DFT results

Q: What does DFT-LDA give for orthorhombic Fe₂NiB in Pnma?
A: The electronic DOS in a window of about ±0.4 eV centered on the Fermi energy is 0.921 states/eV per atom, the spin polarization around the Fermi energy is -9.15 % and the maximum site-projected spin moment is 1.788 Bohr magnetons.

Task: estimate the hybrid DFT (HSE06) result for the (112̄0) trigonal Ga₃BN₃P surface in P3m1 (4.8 Å thick layer).
Answer: calculated VBM–CBM gap 2.00 eV

Q: What does PET-OMat-S (machine-learned potential) give for a neutral potassium vacancy (V_K) in rhombohedral RbK₂Ag₃Sb₂ in R3̄m (32-atom host supercell, chemical potentials taken from the elemental phases)?
A: The formation energy E_f is 1.23 eV.

Q: What does HLE16 give for the (110) surface of HfS in I41md (13.1 Å film)?
A: The E_vac − E_CBM is 3.35 eV.

Q: What does DFT-LDA give for hexagonal MoNiAs in P6̄2m?
A: The electronic DOS in a window of about ±0.2 eV centered on the Fermi energy is 0.819 states/eV per atom.

Task: estimate the SOGGA result for Zr5Mo in P4/mmm.
Answer: electronic DOS in a window of about ±0.2 eV centered on the Fermi energy 1.605 states/eV per atom

Task: estimate the DFT (PBEsol) result for a neutral gallium vacancy (V_Ga) (14-fold site) in trigonal YGa₃Al₂ in P3̄m1 (36-atom host supercell).
Answer: electronic DOS in a window of about ±0.4 eV centered on the Fermi energy 0.365 states/eV per atom

Q: What does DFT (PBEsol) give for a zirconium dopant on a titanium site (Zr_Ti) in monoclinic Sr₂HfTiO₆ in C2/m (1 out of 4)?
A: The substitution energy is -0.45 eV.

Task: estimate the PET-OMAD-S (machine-learned potential) result for the (101̄0) rhombohedral PdRhSe₃ surface in R3̄ (7.3 Å thick layer).
Answer: surface energy σ 0.77 J m-2

Q: What does optB88-vdW give for a lithium dopant on a palladium site (Li_Pd) in NiAs-type palladium monotelluride (1 out of 16) (remark: doubtful: it includes the strain energy of another functional's geometry)?
A: The substitution energy is -1.11 eV.

Q: What does hybrid DFT (HSE06) give for the (010) orthorhombic Ga₅NPAs₃ surface in Imm2 (7.6 Å thick layer)?
A: The E_vac − E_CBM is 4.32 eV.

Q: What does r2SCAN+rVV10 give for the (010) monoclinic K₂PbSn₂Se₄ surface in C2/m (4.2 Å thick layer)?
A: The calculated VBM–CBM gap is 1.34 eV.

Task: estimate the hybrid DFT (HSE06) result for Bi substituting for Pd in L12 FePd3 in Pm-3m (1 in 24) (remark: doubtful).
Answer: net magnetic moment of the simulation cell (spin only) 34.24 Bohr magnetons

Q: What does PET-MAD-S 1.6+D3(BJ) (machine-learned potential) give for monoclinic Sr₅CaSeTe₅ in Cm?
A: The E_form is -2.12 eV per atom.

Task: estimate the DFT (PBEsol) result for a neutral arsenic vacancy (V_As) in monoclinic CaAsN in P2₁/m (48-atom host supercell) (remark: doubtful).
Answer: net magnetic moment of the simulation cell (spin only) 0.333 Bohr magnetons and maximum site-projected spin moment 0.051 Bohr magnetons

Task: estimate the DFT-LDA result for a neutral Se vacancy (site 4 of 5) in a sheet of Ga6Se5S (36-atom cell).
Answer: VBM depth below vacuum 5.55 eV

Task: estimate the hybrid DFT (HSE06) result for Ag substituting for Pd (12-fold site) in La3Pd5Si in C2/m (1 in 20).
Answer: substitution energy 1.23 eV

Task: estimate the TM result for the (110) surface of ZrTiSi4 in Pmma (7.6 Å film).
Answer: electron work function 4.17 eV

Q: What does r2SCAN+rVV10 give for a cadmium dopant on a thallium site (Cd_Tl) in monoclinic NaLa₂TlTe₄ in P2/m (1 out of 4)?
A: The maximum site-projected spin moment is 0.391 Bohr magnetons.

Q: What does r2SCAN+D3(BJ) give for neutral antisite tantalum on the tin sublattice (Ta_Sn) in monoclinic TaSn₂S₄Se₂ in C2/m (27-atom host supercell)?
A: The average outward relaxation of the first-neighbor shell around the defect is -0.114 Å and the displacement d_max of the most displaced host atom is 0.278 Å.

Q: What does BEEF-vdW give for monoclinic Ba₆PdN in C2/m (remark: doubtful: it includes the strain energy of another functional's geometry)?
A: The E_form is -0.31 eV per atom.

Q: What does r2SCAN+D3(BJ)-ATM give for a gallium dopant on a zinc site (Ga_Zn) (site 2 of 2) in monoclinic Zn₃Ta₂O₈ in C2/c (1 out of 6)?
A: The substitution energy is 1.36 eV.

Q: What does DFT (r2SCAN) give for triclinic K₂B₂Se₇ in P1̄?
A: The cell length a is 7.126 Å, the b-axis lattice constant is 8.625 Å and the lattice constant c is 11.25 Å.

Q: What does hybrid DFT (HSE06) give for the (100) surface of Cs2SnCl3Br in I4mm (11.0 Å film)?
A: The average nearest-neighbour interatomic distance is 2.953 Å, the slab thickness between the outermost nuclei is 8.447 Å and the shortest interatomic contact is 2.574 Å.